[r2SCAN] FeRuRhGa intermetallic [F-43m, cubic]: interband imaginary permittivity ε″ at 3 eV = 19, interband imaginary permittivity ε″ at 5 eV = 7.4
[r2SCAN] La3Cu2Ag intermetallic [P4/mmm, tetragonal]: real part of the dielectric constant at a wavelength of 633 nm = -3.0, imaginary permittivity ε″ at 633 nm = 13